DFT results

Within r2SCAN ΔSCF on HSE06 geometries, a Hf atom (bonded to 7 O at 2.07 to 2.25 Å; 5.8 Å from the defect's centre; 3.7 Å into the orthorhombic Hf0.5Zr0.5O2 from the interface) at interstitial H (charge +1; 3.9 Å into the orthorhombic Hf0.5Zr0.5O2 from the interface) in a stack of amorphous SiO2 with an orthorhombic Hf0.5Zr0.5O2(100) overlayer (remark: atoms' shifts narrowly missed their lab check; one small model of the interface; the alloy is an ordered stand-in; the frozen core made Hf's shifts 21% too large in test molecules) is found to have a defect-induced shift in the Hf 4f binding energy of the same atom of 0.12 eV.